Calculated properties

* potassium lithium antimonide (KLi2Sb) (R3m, rhombohedral): DFT (PBEsol) formation energy -0.54 eV per atom
* Zr5W intermetallic (C2/m, monoclinic), on the lattice of Ta5W: DFT (r2SCAN) lowest optical phonon at the zone centre (negative if imaginary) 26.97 cm⁻¹